Computed values

## V_O + 2 H near the a-HfO$_{2}$/a-InGa$_{3}$Zn$_{2}$O$_{8}$ interface, 1.0 angstroms inside the HfO$_{2}$ (amorphous) from interface 1
HISS results
remark: one site in one model; includes a wider rearrangement of the stack; a lower structure may be missing; not checked against measurements
total detachment energy of 2 H to free atoms at unchanged charge state +2: 4.07 eV
energy released on binding 2 free H atoms, for E$_{F}$ = E$_{CBM}$ of amorphous InGa$_{3}$Zn$_{2}$O$_{8}$: 4.07 eV

## amorphous Si$_{3}$N$_{4}$ with 4.3×10¹⁴ cm⁻² NH$_{2}$ and 4.3×10¹⁴ cm⁻² NH, reaction Ru(tmm)(CO)3 → Ru(tmm)(CO)2* + CO (Ru(tmm)(CO)3 = tricarbonyl(trimethylenemethane)ruthenium) at a full inhibitor layer of HCOOH (bound by HCOOH + NH2* → CHO2* + NH3; 4.3 per nm²), less one molecule per cell,, surface cell area 1.16 nm²
HSE06-D3(BJ)//r²SCAN+rVV10 results
remark: not checked against measurements; its edge-sharing tetrahedra may be unusually reactive; one patch of a glass that a learned potential made; the separated products may be too high; the slab has a lower form
reaction energy between isolated reactants and isolated products: 0.77 eV

## amorphous gallium zinc oxide with an atomic Ga:Zn ratio of 1:5, O atom (bonded to 4 Zn; 3.98 Å from the defect) at an O vacancy (charge +2; the missing O was bonded to 1 Ga and 3 Zn; nearest metals Zn at 2.3 Å, Zn at 2.4 Å, Ga at 2.7 Å, Zn at 2.7 Å and Zn at 3.2 Å)
r²SCAN results
remark: such values missed their lab check; a learned potential made the glass; the sign means little, as η is near 1
C_Q (e²qQ/h) of ¹⁷O: 1.53 MHz
EFG asymmetry parameter η: 0.98

## Ba-alloyed rock-salt MgO containing 2 Ba in place of Mg per 16 formula units, one quasi-random cell, stress-free, space group Fmm2, pseudocubic axes a ≤ b ≤ c, single domain at 0 K and fixed strain
LDA results
remark: the same calculation in r2SCAN+rVV10 missed its lab check; the rock-salt cell is partly reconstructed; r2SCAN+rVV10 misses the rise in permittivity seen in real (Be,Mg)O films
Tr(ε$_{static}$)/3: 11.7
static κ along the a axis: 9.99
b-axis static dielectric constant: 12.6
static permittivity ε$_{c}$: 12.6

## SiClF$_{2}$* on the Ni-terminated δ-Ni$_{2}$Si(100) surface (axes b < a < c)
rev-vdW-DF2 results
d$_{min}$(Si–Ni), adsorbate Si to surface Ni: 2.20 Å
d$_{min}$(Cl–Ni), adsorbate Cl to surface Ni: 2.28 Å
length of the F–Si bond in the adsorbed state: 1.61 Å
length of the Si–Cl bond in the adsorbed state: 2.23 Å

## amorphous In-Ga-Zn-O (In:Ga:Zn = 4:1:1), In atom (neighbours O at 2.12, 2.14, 2.18, 2.19, 2.20 and 2.28 Å; nearest metal In at 3.13 Å; 2.72 Å from the defect) at interstitial H (charge 0; as H on metal; nearest metals Zn at 1.7 Å, In at 2.7 Å, In at 2.7 Å, In at 2.8 Å and In at 3.0 Å)
r²SCAN results
remark: a learned potential made the glass; this method's Ga and In couplings were 30 to 70% too small in two measured radicals; the isotropic part lacks core polarization; this form is never the stable one in HSE06
¹¹⁵In hyperfine tensor average (A$_{xx}$ + A$_{yy}$ + A$_{zz}$)/3: -65.4 MHz
A$_{min}$(¹¹⁵In) (hyperfine principal value of smallest magnitude): -63.3 MHz
middle eigenvalue of the In-115 hyperfine matrix (ordered by magnitude): -64.9 MHz
strongest principal hyperfine coupling to the indium-115 nucleus: -67.8 MHz

## gaseous TiCl3(NHtBu), name: (tert-butylamido)trichlorotitanium
B2GP-PLYP-D3(BJ)//ωB97X-D3(BJ) results
remark: not checked against measurements
vertical ionization energy: 9.57 eV
vertical electron affinity: 1.42 eV
adiabatic electron affinity EA_ad: 1.95 eV
vertical photodetachment energy of the anion: 2.30 eV

## benzene adsorbed on Si(100)-(2×1), with one H on each dimer atom, intact molecule, surface coverage 0.85 nm^-2
HSE06-D3//r²SCAN+rVV10 results
remark: not checked against measurements
adsorption energy, defined as E(adsorbate/surface) − E(surface) − E(free adsorbate): -0.36 eV

## wurtzite ZnO(0001) surface, pre-fluorinated with 5.6 bridging F per nm², onto which 3.7 HF per nm² have been adsorbed, removal of one surface atom as H2O(g), 1.08 nm² supercell
RPBE//r²SCAN+rVV10 results
remark: not checked against measurements; a rebuilt layer, which a real surface needn't reach; an upper bound; the polar slab has an unscreened field
lowest-energy removal cost among the sites examined, any ligands taken off the surface: 1.39 eV

## surface step Al(CH3)2* + TiI4* → Al(CH3)2I* + TiI3* on the aluminum-terminated (110) face of Al3Ti
optB88-vdW//rev-vdW-DF2 results
remark: the same calculation in rev-vdW-DF2 missed its lab check; the saddle is only one stage's, and another may be higher; DFT didn't follow the whole path; further bonds break past the saddle
E$_{TS}$ − E$_{IS}$, with the reactants adsorbed separately as the initial state: 0.18 eV

## orthorhombic Si$_{2}$N$_{2}$O (Cmc2$_{1}$), nearest-neighbor V$_{N}$–C$_{N}$ pair, charge -1, spin 1/2, about C1 symmetry, nucleus: Si with 1 O at 1.64 Å and 2 N at 1.72 to 1.75 Å, with the most spin
HSE06 results
remark: the isotropic part lacks core polarization
eigenvalue of A(²⁹Si) closest to zero: -755 MHz
intermediate-magnitude principal value of the ²⁹Si hyperfine tensor: -756 MHz
²⁹Si HF tensor principal value A$_{ii}$ (largest in magnitude): -896 MHz

## gas-phase dissociative ionization e⁻ + WCl5(PMe3) → WCl4(PMe3)⁺ + Cl + 2 e⁻
ωB97M-V//ωB97X-D3(BJ) results
remark: not checked against measurements
0 K thermochemical threshold energy: 10.07 eV

## CH3NHCHCH2 adsorbed on Ru(0001)
rev-vdW-DF2 results
d$_{min}$(C–Ru), adsorbate C to surface Ru: 2.15 Å
d$_{min}$(H–Ru), adsorbate H to surface Ru: 1.96 Å
d$_{min}$(N–Ru), adsorbate N to surface Ru: 2.19 Å
length of the C–H bond in the adsorbed state: 1.15 Å
internal C-C bond length of the adsorbate: 1.45 Å
largest C-N bond length inside the adsorbate: 1.48 Å

## L12 ScGa$_{3}$ (Pm$\bar{3}$m)
TASK results
remark: not checked against measurements
A$_{FS}$ (sum of spin-up and spin-down): 32.4 Å⁻²
⟨v$_{F}$⟩: 10.1 ×10⁵ m/s
N(E$_{F}$): 0.395 states/(eV atom)

## clean TiN(100), reaction [C4H10O3Si]H* + MoO2Cl2 → [C4H10O3Si]MoOCl2(OH)* at a full inhibitor layer of butyltrihydroxysilane (bound by Si(nBu)(OH)3 → SiC4H11O3* + ½ H2; 5.6 per nm²), surface cell area 1.78 nm²
optB88-vdW//r²SCAN+rVV10 results
remark: not checked against measurements
ΔE, separated reactants → adsorbed products: 2.02 eV

## amorphous In-Ga-Zn-O (In:Ga:Zn = 3:1:1), Zn atom (bonded to 4 O; 2.89 Å from the defect) at interstitial H (charge -1; as H on metal; nearest metals In at 1.9 Å, In at 2.0 Å, In at 2.7 Å, Zn at 2.9 Å and In at 3.2 Å)
r²SCAN results
remark: not checked against measurements; a learned potential made the glass; usually not the lowest form at this charge; includes a lasting rearrangement of the glass; without the cell's charged background, about 0.2 eV higher per unit of positive charge; with the core hole its sign may differ
initial-state Zn 1s core-level binding energy shift relative to the Zn average in the defect-free film: -0.28 eV
initial-state ΔBE(Zn 1s) vs. the same atom without the defect: -0.05 eV